compound, symmetry, case, functional, remark, result
"single Cs atom on defective monolayer h-BN (free-standing, single B vacancy)", -, -, HSE06+rVV10 on r2SCAN+rVV10 geometries, the same calculation in r2SCAN+rVV10 missed its lab check, "−ΔE_ads at the most stable site, relative to the free atom 4.27 eV; penetration transition-state energy vs. free atom 3.98 eV; lowest-energy-site energy with respect to an adatom on the pristine monolayer -3.99 eV; energy relative to an adatom on the pristine sheet at the transition state for passing through 4.26 eV"
an adlayer of Cp on Mo(110), -, 1.75 nm² cell, rev-vdW-DF2, not checked against measurements, "average formation energy per adsorbed species at 0.6 per square nanometre, relative to CH₄ and H₂ in the gas phase 3.43 eV; average formation energy per adsorbed species at 1.1 per square nanometre, relative to CH₄ and H₂ in the gas phase 3.46 eV; average formation energy per adsorbed species at 1.7 per square nanometre, relative to CH₄ and H₂ in the gas phase 3.51 eV; average formation energy per adsorbed species at 2.3 per square nanometre, relative to CH₄ and H₂ in the gas phase 3.56 eV; average formation energy per adsorbed species at 2.9 per square nanometre, relative to CH₄ and H₂ in the gas phase 3.63 eV; average formation energy per adsorbed species at 3.4 per square nanometre, relative to CH₄ and H₂ in the gas phase 3.85 eV"
the gas-phase reaction GaH2(iPr) → GaH2 + iPr, -, -, a collision-limit estimate on r2SCAN-D4//PBE0-D3(BJ), not checked against measurements, common logarithm of an upper bound on the high-pressure-limit rate constant in s⁻¹ at 200 °C -8.8; common logarithm of an upper bound on the high-pressure-limit rate constant in s⁻¹ at 300 °C -4.0; common logarithm of an upper bound on the high-pressure-limit rate constant in s⁻¹ at 400 °C -0.7
amorphous InGaZnO4 of low density (4.75 g/cm³), -, "Ga atom (bonded to 4 O; 3.50 Å from the defect) at interstitial H (charge -1; as H on metal; nearest metals Zn at 1.7 Å, In at 1.9 Å, In at 3.4 Å, Zn at 3.5 Å and Ga at 3.5 Å)", LAK on r2SCAN geometries, such values missed their lab check; a learned potential made the glass; usually not the lowest form at this charge; includes a lasting rearrangement of the glass, ⁷¹Ga quadrupolar coupling constant C_Q -14.5 MHz
α-Al₂O₃, -, "C-vacancy pair (C_{Al}–V_{Al}), charge 0, spin 1, about C1 symmetry, nucleus: Al with 6 O at 1.89 to 1.95 Å, part of the defect, 3.71 Å from the atom with the most spin", r2SCAN on HSE06 geometries, the ground state is unsure; the isotropic part lacks core polarization, isotropic component of the aluminum-27 hyperfine interaction -0.24 MHz; ²⁷Al dipolar hyperfine coupling b (A_∥ = a_iso + 2b) 0.20 MHz
amorphous SiO₂ surface bearing 4.1 OH groups per nm², -, "tris(dimethylamino)silane adsorbed on a full inhibitor layer of (dimethylamino)trimethylsilane (bound by SiMe3(NMe2) + H* → SiC3H9* + C2H7N; 2.8 per nm²), less one molecule per cell,, simulation cell cross-section 1.45 nm²", transition-state theory on optB88-vdW//r2SCAN+rVV10, not checked against measurements; one patch of a glass that a learned potential made; the slab has a lower form; with estimated vibrations, Arrhenius activation energy of molecular desorption at 250 °C 0.87 eV; log10(k_des/s⁻¹) for molecular desorption at 150 °C 8.0; log10(k_des/s⁻¹) for molecular desorption at 250 °C 10.0; log10(k_des/s⁻¹) for molecular desorption at 350 °C 11.3
B in place of one Al atom 1.1 Å below the Al-terminated Al3Ti(110) surface, -, B relaxes off the site, r2SCAN+rVV10 on rescaled rev-vdW-DF2 geometries, the same calculation in rev-vdW-DF2 missed its lab check on pure metals, substitution energy E_sub with BH₃ gas minus 3/2 H₂ as the B reservoir and solid Al as the Al reservoir 1.13 eV; ΔE_seg (this site minus the equivalent site at 4.0 Å depth) 0.62 eV
amorphous In-Ga-Zn oxide (In:Ga:Zn = 2:1:1), -, "In atom (bonded to 5 O; 3.51 Å from the defect) at an O vacancy holding one H (charge -1; as H on metal; the missing O was bonded to 4 In; nearest metals In at 1.9 Å, In at 2.4 Å, In at 2.7 Å, In at 2.9 Å and In at 3.5 Å)", r²SCAN, "not checked against measurements; a learned potential made the glass; it may ionize in a larger cell; metals trap two of the electrons, and in HSE06 such forms are almost never as stable as charge +1; without the cell's charged background, about 0.2 eV higher per unit of positive charge; with the core hole its sign may differ", "In 1s binding energy shift in the initial-state approximation, relative to the In mean in the pristine film 0.12 eV; initial-state In 1s core-level binding energy shift relative to the same atom in the defect-free structure 0.11 eV"
"aqueous Si(OH)₃-CH(SiH₃)₂ + F⁻ reaction (Si-C cleavage, SiC or SiCO cluster model)", -, "associative attack at 1 molar etchant, with 3 more water molecules included explicitly", LC-ωPBE-D3(BJ)/SMD//B3LYP-D4, this method missed its lab check, "relative Gibbs energy of the pre-reactive complex (25 °C, separated reactants as zero) 16.6 kJ/mol; Gibbs free energy change at 25 °C from the separated reactants to transition state 1 (Si-F bond-forming step) 52.1 kJ/mol; ΔG(separated reactants → intermediate adduct) at 25 °C 38.5 kJ/mol; Gibbs energy at 25 °C of the second transition state, where the Si–C bond is cleaved and hydrogen is transferred, referenced to infinitely separated reactants 126.4 kJ/mol; free energy of the product complex with respect to the isolated reactants at 25 °C -38.6 kJ/mol"
hydroxylated m-ZrO₂(1̄11) with 4.5 bridging OH/nm², -, "reaction [C2H5O]* + Hf(NMe2)4 → NMe2* + [C2H5O]Hf(NMe2)3 (Hf(NMe2)4 = tetrakis(dimethylamido)hafnium) at a full inhibitor layer of ethanol (bound by EtOH + OH* → C2H5O* + H2O; 4.5 per nm²), simulation cell cross-section 1.33 nm²", HSE06-D3(BJ)//r2SCAN+rVV10, "not checked against measurements; from a constrained structure, not a true saddle", energy of the transition state with respect to the separated reactants 0.67 eV; energy barrier with respect to the adsorbed state 1.40 eV
product complex of the gas-phase abstraction Ni(tmeda)Cl2 + H → Ni(tmeda)Cl + HCl, -, doublet; tmeda: tetramethylethylenediamine, ωB97M-V//ωB97X-D3(BJ), not checked against measurements, "H_rel (298 K, separated reactants as zero) -123.8 kJ/mol"
4H-SiC, No. 186, "H-N pair (Hᵢ–Nᵢ), 4H polytype, charge 0, Cs symmetry, local vibrational mode: the 2nd highest of 8, a bend or wag of H across its bond to C", PBEsol at r2SCAN's lattice, -, vibrational frequency in the harmonic approximation 1439 cm^-1
(2×2)-O_fcc/Ir(111) at θ_O = 0.25, -, "Cl atom (bonded to Ti; one of 2 alike) of intact adsorbed TiCl4, areal coverage of 0.98 per square nanometer", RPBE ΔSCF on r2SCAN+rVV10 geometries, not checked against measurements, "chemical shift of the chlorine 2p3/2 binding energy relative to chlorine bonded to titanium in TiCl₄ vapour, corrected by adding the work function of the adsorbate-free surface -2.80 eV"
OsSi, No. 221, V_Os-V_Si divacancy, PBEsol, the same calculation in r2SCAN missed its lab check on diffusion in compounds; a lower path may exist, "diffusion barrier 2.52 eV; Q (formation plus migration), stoichiometric crystal at 300 °C 5.04 eV"
a 5-layer stack of BN in Ab Ca Ab Bc Ca stacking, -, "sites lettered from the bottom, anions in capitals", r2SCAN+rVV10, -, distance between neighboring atomic planes at the interface of layers 1 and 2 from the bottom 3.275 Å; distance between neighboring atomic planes at the interface of layers 2 and 3 from the bottom 3.262 Å; distance between neighboring atomic planes at the interface of layers 3 and 4 from the bottom 3.264 Å; distance between neighboring atomic planes at the interface of layers 4 and 5 from the bottom 3.277 Å
GaN(0001) with three OH and one H₂O per four surface Ga atoms (one adsorbate on each), -, "band of the O-H stretch of OH bonded to Ga (3 modes per cell), supercell cross-section 1.0 nm²", PBEsol, the slab has an unscreened polarization field, mean harmonic wavenumber weighted by IR intensity 3659 cm^-1
surface reaction CH₃NC(CH₃)NCH₂_ads → CH₃NC(CH₃)NCH_ads + H_ads on single-crystal Co(0001), -, -, r2SCAN+rVV10//rev-vdW-DF2, the same calculation in rev-vdW-DF2 missed its lab check, activation energy (E_a) relative to the adsorbed reactant state 0.26 eV; saddle-point energy with respect to the gaseous reactant -2.37 eV
a free-standing (010) film of 8 cation layers cut from antipolar orthorhombic (Pbca) HfO2, -, "indexed on a 10.0 × 5.2 × 5.0 Å cell, bare", one-shot HSE06 on r2SCAN+rVV10 orbitals and geometries, not checked against measurements; the k-mesh can miss a band edge, two-surface average ionization energy (IE) 9.09 eV; χ (mean of both faces) 3.86 eV; calculated band-gap energy (counting any surface states) 5.23 eV
boron-doped wurtzite GaN (8.33% of cation sites), -, "zero stress, single Ga₄₄B₄N₄₈ SQS, lowest-energy unconstrained switching path found, 48 f.u. reversed", HSE06 on r2SCAN+rVV10 geometries, not checked against measurements, polarization switching barrier 105.3 meV per formula unit
an isolated pair of neutral Be and Ti atoms, -, lowest electronic state found, scalar-relativistic r2SCAN, -, highest occupied orbital eigenvalue ε_H at 1.3 Å -4.81 eV; highest occupied orbital eigenvalue ε_H at 1.4 Å -4.76 eV; highest occupied orbital eigenvalue ε_H at 1.5 Å -3.54 eV; highest occupied orbital eigenvalue ε_H at 1.6 Å -3.46 eV; highest occupied orbital eigenvalue ε_H at 1.8 Å -3.45 eV; highest occupied orbital eigenvalue ε_H at 2 Å -3.61 eV
V_O near the a-Al₂O₃/a-SiO₂ interface, -, "site with 1 Al and 1 Si neighbors in amorphous Al₂O₃, 0.6 Å away from interface 1", r²SCAN, one site in one model; a metastable level in HSE06; the same calculation in HSE06 missed its lab check, thermodynamic charge-state transition energy (+1/0) measured from the valence band top of amorphous Al₂O₃ 1.26 eV
amorphous In-Zn oxide (In:Zn = 1:1), -, "O atom (of a hydroxyl; neighbours In at 2.15 Å (which has 6 O), In at 2.24 Å (5 O), In at 2.36 Å (6 O); H at 1.065 Å; 1.06 Å from the defect) at interstitial H (charge +1; as a hydroxyl; nearest metals In at 2.6 Å, In at 2.6 Å, In at 2.7 Å, In at 2.8 Å and In at 2.8 Å)", HSE06 on r2SCAN geometries, such values missed their lab check; a learned potential made the glass; includes a lasting rearrangement of the glass, ¹⁷O quadrupole coupling constant (C_Q) 2.03 MHz; η (EFG) 0.65
gaseous Ru(NH2)2, -, name: diamidoruthenium, ωB97M-V without VV10//ωB97X-D3(BJ), not checked against measurements; a ground state's spin is unsure, orientationally averaged static electronic polarizability 9.57 Å³
O at the Σ7 (21-30)[0001] symmetric tilt grain boundary in hcp Ru, -, one solute atom per 0.61 nm², r²SCAN, not checked against measurements; the host has moments that may be an artifact, "FS segregation energy with the solute in its most stable site on either fracture surface, interstitial site in bulk Ru as zero (negative = bound) -4.05 eV"